compound; system; functional; remark; result
aqueous oxidation of the Si-H bond of Si(CH3)3-H (a cluster model of hydrogen-rich SiC or SiCO) by peracetic acid; +3 explicit H2O, 1 M etchant, 1-step oxidation; ωB97M-V/C-PCM//B3LYP-D4; this method missed its lab check; "Gibbs free energy of the reactant complex relative to the separated reactants at 25 °C 34.0 kJ mol⁻¹; G(product complex) − G(separated reactants) at 25 °C -420.8 kJ mol⁻¹"
the aqueous oxidation of the Si-Si bond of SiH2(SiH3)-SiH3 (a cluster model of silicon) by HO2⁻; 1 further explicit water, etchant at 1 mol/L, multistep oxidation; DLPNO-CCSD(T)/CBS//B3LYP-D4 plus ωB97M-V/SMD solvation; "this method missed its lab check; with so few waters the separated reactants lie too high, so the etchant seems too reactive"; "Gibbs free energy of the reactant complex relative to the separated reactants at 25 °C 28.6 kJ mol⁻¹; activation free energy from the separated reactants to the first transition state (Si–O bond formation) at 25 °C 31.6 kJ mol⁻¹; G(intermediate) − G(separated reactants) with the bond still intact at 25 °C 11.9 kJ mol⁻¹; Gibbs free energy change from the free reactants to the second transition state (Si–O bond forms as the Si–Si and O–O bonds break) at 25 °C 27.4 kJ mol⁻¹; G(product complex) − G(separated reactants) at 25 °C -504.3 kJ mol⁻¹"
Al–As bond oxidation in AlCl₂(H₂O)-AsH₂ (AlAs cluster model) by aqueous Br₂; multistep oxidation in 1 M etchant with 3 extra explicit solvent waters; ωB97M-V/SMD//B3LYP-D4; "this method missed its lab check; includes the metal's uptake of water; the metal may hold too few waters"; "Gibbs free energy of the reactant complex relative to the separated reactants at 25 °C -0.4 kJ mol⁻¹; Gibbs energy of the intermediate relative to the separated reactants (with the bond whole and no new group other than water on the metal after the oxidant has split, 25 °C) -251.5 kJ/mol; Gibbs energy at 25 °C of the second transition state, where the aluminum–arsenic bond breaks, referenced to infinitely separated reactants -249.0 kJ mol⁻¹; G(product complex) − G(separated reactants) at 25 °C -293.4 kJ mol⁻¹"
Ge–O rupture in Ge(GeH₃)₂(OH)–OGeH₃ by HCl in aqueous medium (cluster model, native GeOx); 1 M pre-complexed etchant, +3 explicit H2O, associative route; ωB97M-V/SMD//B3LYP-D4; this method missed its lab check; "Gibbs free energy of the reactant complex relative to the separated reactants at 25 °C 7.5 kJ mol⁻¹; Gibbs free energy of the first transition state (Ge-Cl bond formation and H transfer) relative to the separated reactants at 25 °C 18.0 kJ mol⁻¹; relative Gibbs energy of the intermediate adduct (25 °C, separated reactants taken as zero) 4.6 kJ mol⁻¹; G(product complex) − G(separated reactants) at 25 °C -7.1 kJ mol⁻¹"
wet-etch step in which aqueous HF₂⁻ breaks the In-N bond of the InN cluster model InF₂(H₂O)-NHIn(OH)₂(H₂O); 3 additional explicit waters, etchant concentration 1 mol/L, via initial coordination of the entering group to the metal; ωB97M-V/SMD//B3LYP-D4; "this method missed its lab check; includes the metal's uptake of water; the metal may hold too few waters; forms with a further bridge, which can be much lower, were left out"; "Gibbs free energy of the reactant complex relative to the separated reactants at 25 °C -63.7 kJ mol⁻¹; G_rel of the first TS (In-F forming, In-O breaking) at 25 °C, referenced to the free reactants -39.7 kJ mol⁻¹; Gibbs free energy of the intermediate (bond intact, new non-water ligand on the metal) relative to the separated reactants at 25 °C -80.7 kJ mol⁻¹; Gibbs free energy ΔG at 25 °C of the second transition state, in which the In–N bond breaks and H is transferred, referenced to infinitely separated reactants -8.3 kJ mol⁻¹; G(product complex) − G(separated reactants) at 25 °C -94.4 kJ mol⁻¹"
combined attack of HF and H₃O⁺ in water that cleaves the Hf–N bond of the oxidized hafnium nitride surface model HfF₃-NH₂; 3 extra explicit H2O, [preassociated etchant] = 1 M, via initial coordination of the entering group to the metal; ωB97M-V/C-PCM//B3LYP-D4; "this method missed its lab check; includes the metal's uptake of water; the metal may hold too few waters"; "Gibbs free energy of the reactant complex relative to the separated reactants at 25 °C -203.4 kJ mol⁻¹; Gibbs free energy of the first transition state (Hf-F bond formation and H transfer) relative to the separated reactants at 25 °C -193.8 kJ mol⁻¹; Gibbs free energy of the intermediate (bond intact, new non-water ligand on the metal) relative to the separated reactants at 25 °C -222.8 kJ mol⁻¹; G(TS2) − ΣG(isolated reactants) for Hf–N bond breaking with 2 H transfers at 25 °C -167.4 kJ mol⁻¹; G(product complex) − G(separated reactants) at 25 °C -281.1 kJ mol⁻¹"
the aqueous cleavage of the Si-Br bond of Si(SiH3)3-Br (a cluster model of silicon after a halogen's etch) by OH⁻; 1 further explicit water, etchant at 1 mol/L, direct path with no adduct; ωB97M-V/C-PCM//B3LYP-D4; "this method missed its lab check; with so few waters the separated reactants lie too high, so the etchant seems too reactive"; "Gibbs free energy of the reactant complex relative to the separated reactants at 25 °C 30.6 kJ mol⁻¹; G(product complex) − G(separated reactants) at 25 °C -144.5 kJ mol⁻¹"
oxidation of the Ge-H bond of Ge(GeH₃)₃-H (Ge cluster model) by H₂O₂(aq) with HF(aq); 3 extra waters included explicitly, relative to the preassociated etchant at 1 M, single-step oxidation path; ωB97M-V/C-PCM//B3LYP-D4; this method missed its lab check; "Gibbs free energy of the reactant complex relative to the separated reactants at 25 °C 46.2 kJ mol⁻¹; G(product complex) − G(separated reactants) at 25 °C -328.8 kJ mol⁻¹"
the aqueous cleavage of the Ti-O bond of Ti(OSiH3)2(OH)-OSiH3 (a cluster model of a silicate of Ti) by F⁻; 3 further explicit waters, etchant at 1 mol/L, a path on which the metal first binds the new group; PBE0-D3(BJ)/SMD//B3LYP-D4; "this method missed its lab check; includes the metal's uptake of water; the metal may hold too few waters; forms with a further bridge, which can be much lower, were left out"; "Gibbs free energy of the reactant complex relative to the separated reactants at 25 °C 22.5 kJ mol⁻¹; activation free energy from the separated reactants to the first transition state (Ti–F bond formation) at 25 °C 27.0 kJ mol⁻¹; free energy of intermediate 1 (bond not yet cleaved, new ligand other than water bound to the metal) at 25 °C with respect to the separated reactants 1.7 kJ mol⁻¹; G(TS2) − G(separated reactants) for H transfer at 25 °C 32.1 kJ mol⁻¹; relative free energy of the bond-intact second intermediate bearing a new non-aqua ligand on the metal (25 °C, sum of isolated reactants set to zero) 23.5 kJ mol⁻¹; G(product complex) − G(separated reactants) at 25 °C 16.6 kJ mol⁻¹"
the aqueous oxidation of the Ge-Si bond of Ge(SiH3)2(OH)-SiH3 (a cluster model of SiGe) by H2O2 with HF; 3 further explicit waters, etchant at 1 mol/L, its parts already together, multistep oxidation; LC-ωPBE-D3(BJ)/SMD//B3LYP-D4; this method missed its lab check; "Gibbs free energy of the reactant complex relative to the separated reactants at 25 °C 13.9 kJ mol⁻¹; activation free energy from the separated reactants to the first transition state (Si–F bond formation) at 25 °C 63.1 kJ mol⁻¹; Gibbs free energy of the first intermediate (bond intact) relative to the separated reactants at 25 °C 48.3 kJ mol⁻¹; Gibbs energy at 25 °C of the second transition state, where the germanium–silicon bond breaks, referenced to infinitely separated reactants 79.4 kJ mol⁻¹; G_rel of Int2 (bond cleaved without replacement, T = 25 °C, isolated reactants as zero) 49.3 kJ mol⁻¹; Gibbs energy of the third transition state relative to the separated reactants (Ge-O forms, O-O breaks and 3 H transfers, 25 °C) 118.1 kJ/mol"
Si-Si bond rupture of SiH-Si under attack by OH⁻ (with N(CH₃)₄⁺) in aqueous solution, at a corner of a ten-atom cage of silicon with H caps, as on a (111) face (cluster model); 1 M pre-complexed etchant, +3 explicit H2O, associative route; r2SCAN-D4/SMD//B3LYP-D4; this method missed its lab check; "Gibbs free energy of the reactant complex relative to the separated reactants at 25 °C 29.8 kJ mol⁻¹; activation free energy from the separated reactants to the first transition state (Si–O bond formation) at 25 °C 52.8 kJ mol⁻¹; ΔG of the first intermediate (adduct) vs. separated reactants at 25 °C 32.0 kJ mol⁻¹; relative Gibbs energy ΔG of INT2 (bond cleaved, incoming group bound to the central atom, 25 °C, separated reactants as zero) 33.8 kJ mol⁻¹; relative Gibbs energy of the third transition state (hydrogen transfer, 25 °C, separated reactants = 0) 40.6 kJ mol⁻¹; G(product complex) − G(separated reactants) at 25 °C -39.9 kJ mol⁻¹"
bond-cleaving attack of HF, accompanied by HCl, on the Si–N bond of the Si3N4 cluster model Si(NH₂)₂(OH)-NH₂ in water; 1 M pre-complexed etchant, +3 explicit H2O, associative route; PBE0-D3(BJ)/SMD//B3LYP-D4; this method missed its lab check; "Gibbs free energy of the reactant complex relative to the separated reactants at 25 °C -43.5 kJ mol⁻¹; activation free energy from the separated reactants to the first transition state (Si–O bond formation) at 25 °C -27.7 kJ mol⁻¹; ΔG of the first intermediate (adduct) vs. separated reactants at 25 °C -58.8 kJ mol⁻¹; ΔG‡ of TS2 (2 H transfers) measured from the separated reactants at 25 °C -42.9 kJ mol⁻¹; second-intermediate free energy referenced to the free reactants (adduct, 25 °C) -96.7 kJ mol⁻¹; G_rel of the 3rd TS (2 H transfers, T = 25 °C, separated reactants as reference) -82.7 kJ mol⁻¹"